Computed values

formula, symmetry, system, method, remark, result
RuPt4Cu2Al, No. 123, -, optB88-vdW, -, N(E) within ~0.4 eV of E_F 0.933 states/eV per atom
WMoAl10, No. 149, -, hybrid DFT (HSE06), -, N(E) within ~0.4 eV of E_F 0.141 states/eV per atom
La2RhAu3Zn4, No. 115, "neutral La_{Zn} (site 2 of 3), 30-site supercell", r2SCAN+SOC, -, N(E) within ~0.4 eV of E_F 0.590 states/eV per atom
Ag3AuGeSb3, No. 123, -, rMS-RPBEl, -, N(E) within ~0.4 eV of E_F 0.484 states/eV per atom
Sc3Pd2NiSn3, No. 157, "In_{Sn}, 1 in every 9 substituted", hybrid DFT (HSE06), -, N(E) within ~0.4 eV of E_F 0.254 states/eV per atom
B20 PtAl, -, "platinum-site vanadium, 1 in every 16 substituted", DFT (r2SCAN), -, N(E) within ~0.4 eV of E_F 0.199 states/eV per atom; near-E_F spin polarization 15.01 %; net magnetic moment of the simulation cell (spin only) 3.222 μ_B; maximum atom-resolved spin moment 2.385 μ_B
ScNi2Zn10, No. 2, -, TM, -, N(E) within ~0.4 eV of E_F 0.429 states/eV per atom
YCuSi, No. 129, "Ga_{Si}, 1 in every 8 substituted", HISS, -, N(E) within ~0.4 eV of E_F 0.235 states/eV per atom
Y6AlSb2, No. 189, "neutral Al_{Sb}, 27-site supercell", DFT (PBEsol), -, N(E) within ~0.4 eV of E_F 1.366 states/eV per atom
PtPd3Ga4, No. 146, "In_{Ga} (next to 6 Ga, 6 Pd and 1 Pt), 1 in every 16 substituted", hybrid DFT (HSE06), -, N(E) within ~0.4 eV of E_F 0.218 states/eV per atom
WAl12, Im-3, "Be substituting for Al, 8.33% Be", DFT (PBEsol), -, N(E) within ~0.4 eV of E_F 0.430 states/eV per atom
Fe5Co7, P3m1, -, TASK, -, N(E) within ~0.4 eV of E_F 0.935 states/eV per atom; near-E_F spin polarization -76.08 %
rock-salt ScSe, Fm-3m, "Pt substituting for Sc, 1 in 16", r2SCAN+SOC, -, N(E) within ~0.4 eV of E_F 0.577 states/eV per atom
Ba2CuO3, Immm, "P substituting for O (next to 1 Cu), 1 in 15", DFT (r2SCAN), -, N(E) within ~0.4 eV of E_F 0.218 states/eV per atom
Ba4Ag3Cu, No. 25, "neutral V_{Ba} (next to 5 Ag and 2 Cu), 32-site supercell", vdW-DF2, -, N(E) within ~0.4 eV of E_F 0.754 states/eV per atom
Ca2IrAgC, P4/mmm, "neutral Xe interstitial, 30-atom cell", OFR2, -, N(E) within ~0.4 eV of E_F 0.334 states/eV per atom
SrAg3Ga9, No. 2, "neutral V_{Ga} (5-fold site), 26-site supercell", r2SCAN-L, doubtful: a label or description may not fit the structure that was computed, N(E) within ~0.4 eV of E_F 0.331 states/eV per atom
ZrTiN2, No. 141, "neutral V_{N}, 32-site supercell", HSE03, -, N(E) within ~0.4 eV of E_F 0.360 states/eV per atom
Ta5W3, P4/mmm, -, BEEF-vdW, -, N(E) within ~0.4 eV of E_F 0.948 states/eV per atom
Fe3Ga, No. 223, "neutral V_{Ga}, 32-site supercell", vdW-DF2, -, N(E) within ~0.4 eV of E_F 0.952 states/eV per atom; near-E_F spin polarization -13.82 %; net magnetic moment of the simulation cell (spin only) 51.94 μ_B; maximum atom-resolved spin moment 2.261 μ_B
NiCu3O6, No. 65, -, r2SCAN+rVV10, -, N(E) within ~0.4 eV of E_F 0.306 states/eV per atom; near-E_F spin polarization -11.08 %; maximum atom-resolved spin moment 0.950 μ_B
Cu2PdSn, No. 31, "neutral V_{Sn}, 32-site supercell", hybrid DFT (HSE06), -, N(E) within ~0.4 eV of E_F 0.284 states/eV per atom
pyrite iridium(IV) oxide, -, "H_{O}, doped with 12.5% hydrogen", DFT (r2SCAN), -, N(E) within ~0.4 eV of E_F 0.471 states/eV per atom
Zr2V3Ir, No. 194, -, MS-B86bl, -, N(E) within ~0.4 eV of E_F 1.004 states/eV per atom
Nb5Te, No. 12, -, DFT (PBEsol), -, N(E) within ~0.4 eV of E_F 0.800 states/eV per atom
Sc3As2Te, No. 194, "neutral Te_{Sc} (next to 3 As and 3 Te), 48-site supercell", DFT (r2SCAN), -, N(E) within ~0.4 eV of E_F 0.332 states/eV per atom
MoVSe2Te2, No. 187, "Ga_{V}, 1 in every 4 substituted", rev-vdW-DF2, -, N(E) within ~0.4 eV of E_F 0.525 states/eV per atom; near-E_F spin polarization 14.66 %; maximum atom-resolved spin moment 1.142 μ_B
ZrMoN2, No. 187, -, hybrid DFT (HSE06), -, N(E) within ~0.4 eV of E_F 0.281 states/eV per atom
Pd3AuTe8, No. 12, "neutral V_{Te} (site 3 of 3), 36-site supercell", hybrid DFT (HSE06), -, N(E) within ~0.4 eV of E_F 0.404 states/eV per atom
CoAu2AgIn, P3m1, -, OFR2, -, N(E) within ~0.4 eV of E_F 0.612 states/eV per atom; near-E_F spin polarization -45.95 %; maximum atom-resolved spin moment 1.681 μ_B
Hf5N4, R-3m, -, rev-vdW-DF2, -, N(E) within ~0.4 eV of E_F 0.419 states/eV per atom
Si2C, P2/m, "neutral C vacancy (next to 1 C), 24-atom cell", DFT (PBEsol), -, N(E) within ~0.4 eV of E_F 0.209 states/eV per atom